[RPBE//rev-vdW-DF2] Al(CH₃)ClI adsorbed on θ-CuAl₂(101) (Al/Cu-terminated) (remark: the same calculation in rev-vdW-DF2 missed its lab check on binding energies): harmonic free energy of adsorption at 10 Pa and 200 °C = 0.65 eV, harmonic free energy of adsorption at 10 Pa and 300 °C = 0.92 eV, harmonic free energy of adsorption at 10 Pa and 400 °C = 1.18 eV
[optB88-vdW//rev-vdW-DF2] ring-closed CH₂CH₂CH₂CHCH adsorbed on the aluminum-terminated (101̄1) face of Ni₂Al₃ (remark: the same calculation in rev-vdW-DF2 missed its lab check on binding energies): harmonic free energy of adsorption at 10 Pa and 200 °C = -0.39 eV, harmonic free energy of adsorption at 10 Pa and 300 °C = -0.12 eV, harmonic free energy of adsorption at 10 Pa and 400 °C = 0.15 eV
[optB88-vdW//rev-vdW-DF2] SiCl₃CH₃* on tetragonal MoSi₂(110) (Mo/Si termination) (remark: the same calculation in rev-vdW-DF2 missed its lab check on binding energies): harmonic free energy of adsorption at 10 Pa and 200 °C = -0.46 eV, harmonic free energy of adsorption at 10 Pa and 300 °C = -0.20 eV, harmonic free energy of adsorption at 10 Pa and 400 °C = 0.05 eV